First-principles data

derived from HSE06, and from the study of a defect (r²SCAN, against HSE06's band edges, with one trapped carrier's self-interaction removed) gives Mg_{Sc} in orthorhombic LaScO3 an energy separation between the dopant's acceptor level and the closer band edge of 0.66 eV. derived from HSE06, and from the study of a defect (r²SCAN, against HSE06's band edges, with one trapped carrier's self-interaction removed) predicts that Na on Sr's site in BaSr2O3 (P-3m1) has an energy separation between the dopant's acceptor level and the closer band edge of 0.82 eV.